MACE-MPA-0 (machine-learned potential) run on ordered MoS0.5Se0.5Te [P3m1], neutral tellurium vacancy (site 4 of 4), 36-atom cell, from the pure elements (remark: doubtful: it includes the strain energy of another functional's geometry) finished: energy of formation = 1.68 eV
DFT (LDA) run on dinickel boride [I4/mcm], (101) surface, 8.0 Å film finished: density of states within about 0.2 eV of the Fermi energy = 0.613 states/eV per atom
DFT (LDA) run on 3R-tungsten(IV) sulfide [R3m], 2D sheet, 5 layers finished: cleavage energy = 0.30 J/m2
rVV10 run on InGaSe2 [R3m], sheet, 1 layer (remark: doubtful) finished: ionization potential = 5.95 eV